Computed values

(101) surface of α-cristobalite SiO$_2$ with 4.9 Q³ silanols/nm², band of the antisymmetric deformation of CH3 bonded to N (11 modes per cell) at the reacting site after the step Mg-O-H* + Hf(NMe2)4 → Mg-O-Hf(NMe2)3* + HNMe2 (earlier: MgCp2 binds at O-H and loses Cp as CpH, then H2O replaces the grafted group's Cp with OH, releasing CpH), A$_{cell}$ = 1.6 nm² | r2SCAN+rVV10 (remark: not checked against measurements; the product may have lower forms) | IR intensity per cell with the field normal to the surface 27 km/mol